Calculated properties

According to GGA-PBEsol, BaHfInSi2 (Cmmm) has an electronic density of states near the Fermi level (within about 0.2 eV) of 0.399 states/eV per atom.
At the PW91 level, Zr3Cu4Ge2 (P-62m) (uniaxially strained by +2% along [1-100]) shows an electronic density of states near the Fermi level (within about 0.2 eV) of 0.386 states/eV per atom.
According to AM05, FeCoNi2 (R-3m) (under biaxial strain of -0.5% in the (0001) plane) has an electronic density of states near the Fermi level (within about 0.2 eV) of 1.054 states/eV per atom, a mean Fermi speed of 3.042 10⁵ m/s, a spin polarization around the Fermi energy of -62.73 %, a largest local spin magnetic moment μ_spin of 2.336 μB, a strain energy per atom of 0.831 meV atom⁻¹ and an average in-plane stress (σ_xx + σ_yy)/2 (tensile > 0) of -2.456 GPa.
At the GGA-PBEsol level, hcp Y (P63/mmc) (+0.75% uniaxial strain along [11-20]) shows an electronic density of states near the Fermi level (within about 0.2 eV) of 1.934 states/eV per atom, a mean Fermi speed of 2.615 10⁵ m/s, a strain energy per atom of 0.262 meV atom⁻¹ and a uniaxial tensile stress (negative in compression) of 0.463 GPa.
According to r²SCAN, copper gallium disulfide (CuGaS2) (P3m1) (remark: doubtful: the average over energy may be far from the value at the Fermi level itself, and can even change the other way) has an electronic density of states near the Fermi level (within about 0.2 eV) of 0.094 states/eV per atom.
At the revTPSS level, CdSnSb2 (R3m) (under biaxial strain of -1.5% in the (0001) plane) shows an electronic density of states near the Fermi level (within about 0.2 eV) of 0.206 states/eV per atom and a mean Fermi speed of 5.046 10⁵ m/s.
According to PBE+D3(BJ), Nb2S3Se (P3m1) has an electronic density of states near the Fermi level (within about 0.2 eV) of 0.881 states/eV per atom.
At the DFT-LDA level, ordered Hf0.5Zr0.5N (P4/nmm) shows an electronic density of states near the Fermi level (within about 0.2 eV) of 0.310 states/eV per atom.